DFT results

Mn-Pt-Zn compound MnPt4Zn3 (I4/mmm); a learned potential, on slabs that it relaxed and DFT didn't; Wulff-averaged surface energy from slabs optimized by a machine learning interatomic potential without DFT relaxation 1.98 J/m2; percentage area of the dominant form in the equilibrium habit, from slabs optimised with a machine-learned interatomic potential and not DFT 57.6 %; flatness of the Wulff polyhedron based on surface slabs relaxed only with a machine-learned force field 1.06; elongation of the Wulff construction from slabs optimized with a machine learning interatomic potential but not with DFT 1; Wulff particle sphericity Ψ (surface slabs relaxed by a machine-learning force field, not DFT) 0.94
CaGaO(BO3) (Ccc2); a learned potential, on slabs that it relaxed and DFT didn't; Wulff-averaged surface energy from slabs optimized by a machine learning interatomic potential without DFT relaxation 0.78 J/m2; percentage area of the dominant form in the equilibrium habit, from slabs optimised with a machine-learned interatomic potential and not DFT 44 %; flatness of the Wulff polyhedron based on surface slabs relaxed only with a machine-learned force field 1.66; elongation of the Wulff construction from slabs optimized with a machine learning interatomic potential but not with DFT 1.73; Wulff particle sphericity Ψ (surface slabs relaxed by a machine-learning force field, not DFT) 0.79
SrGe(PO4)2 (C2/m); a learned potential, on slabs that it relaxed and DFT didn't; Wulff-averaged surface energy from slabs optimized by a machine learning interatomic potential without DFT relaxation 0.85 J/m2; percentage area of the dominant form in the equilibrium habit, from slabs optimised with a machine-learned interatomic potential and not DFT 59 %; flatness of the Wulff polyhedron based on surface slabs relaxed only with a machine-learned force field 1.429; elongation of the Wulff construction from slabs optimized with a machine learning interatomic potential but not with DFT 1.05; Wulff particle sphericity Ψ (surface slabs relaxed by a machine-learning force field, not DFT) 0.83
Ba-Ir-Zn compound Ba3Ir2Zn7 (I4/mmm), face: (0 0 1); a learned potential, on slabs that it relaxed and DFT didn't; Wulff-averaged surface energy from slabs optimized by a machine learning interatomic potential without DFT relaxation 0.71 J/m2; percentage area of the dominant form in the equilibrium habit, from slabs optimised with a machine-learned interatomic potential and not DFT 44 %; flatness of the Wulff polyhedron based on surface slabs relaxed only with a machine-learned force field 1.76; elongation of the Wulff construction from slabs optimized with a machine learning interatomic potential but not with DFT 1; Wulff particle sphericity Ψ (surface slabs relaxed by a machine-learning force field, not DFT) 0.87; {001} contribution to the surface area of the equilibrium crystal shape (ECS), from slabs optimized with an ML potential rather than DFT 44.1 %
Zr2AgCd (P4/mmm); a learned potential, on slabs that it relaxed and DFT didn't; Wulff-averaged surface energy from slabs optimized by a machine learning interatomic potential without DFT relaxation 1.76 J/m2; percentage area of the dominant form in the equilibrium habit, from slabs optimised with a machine-learned interatomic potential and not DFT 36 %; flatness of the Wulff polyhedron based on surface slabs relaxed only with a machine-learned force field 1; elongation of the Wulff construction from slabs optimized with a machine learning interatomic potential but not with DFT 1.03; Wulff particle sphericity Ψ (surface slabs relaxed by a machine-learning force field, not DFT) 0.97
Ti-Cu-In compound TiCuIn (Cmcm); a learned potential, on slabs that it relaxed and DFT didn't; Wulff-averaged surface energy from slabs optimized by a machine learning interatomic potential without DFT relaxation 1.67 J/m2; percentage area of the dominant form in the equilibrium habit, from slabs optimised with a machine-learned interatomic potential and not DFT 49.1 %; flatness of the Wulff polyhedron based on surface slabs relaxed only with a machine-learned force field 1.1; elongation of the Wulff construction from slabs optimized with a machine learning interatomic potential but not with DFT 1.06; Wulff particle sphericity Ψ (surface slabs relaxed by a machine-learning force field, not DFT) 0.95
sodium hafnium selenide Na4HfSe4 (P4_2/nmc), face: (0 0 1); a learned potential, on slabs that it relaxed and DFT didn't; Wulff-averaged surface energy from slabs optimized by a machine learning interatomic potential without DFT relaxation 0.30 J/m2; percentage area of the dominant form in the equilibrium habit, from slabs optimised with a machine-learned interatomic potential and not DFT 71 %; flatness of the Wulff polyhedron based on surface slabs relaxed only with a machine-learned force field 1; elongation of the Wulff construction from slabs optimized with a machine learning interatomic potential but not with DFT 1.78; Wulff particle sphericity Ψ (surface slabs relaxed by a machine-learning force field, not DFT) 0.83; {001} contribution to the surface area of the equilibrium crystal shape (ECS), from slabs optimized with an ML potential rather than DFT 0.00 %
calcium scandium sulfide CaSc2S4 (Pnma); a learned potential, on slabs that it relaxed and DFT didn't; Wulff-averaged surface energy from slabs optimized by a machine learning interatomic potential without DFT relaxation 0.90 J/m2; percentage area of the dominant form in the equilibrium habit, from slabs optimised with a machine-learned interatomic potential and not DFT 33 %; flatness of the Wulff polyhedron based on surface slabs relaxed only with a machine-learned force field 1.13; elongation of the Wulff construction from slabs optimized with a machine learning interatomic potential but not with DFT 1.009; Wulff particle sphericity Ψ (surface slabs relaxed by a machine-learning force field, not DFT) 0.93